gaseous Ru(OSi(NH2)3)(C2H5)(CO)2; ωB97X-D3(BJ); electric dipole moment 3.95 D
gaseous Al(iBu)Cl2; PBE0-D3(BJ); molecular dipole moment 2.48 D; HOMO energy level -8.25 eV; theoretical HOMO/LUMO gap, ΔEH-L 7.39 eV; vibrational zero-point energy 326.7 kJ mol⁻¹; standard-state entropy at 298 K 423 J/(mol K); harmonic ν̃ of the most intense IR band 579 cm-1